Calculated properties

compound  space group  functional  ΔHf [eV/atom]
Au₄PdSn₃  No. 25  r2SCAN+SOC  -0.08
KNaF₂  No. 166  SevenNet-0 (machine-learned potential)  -2.45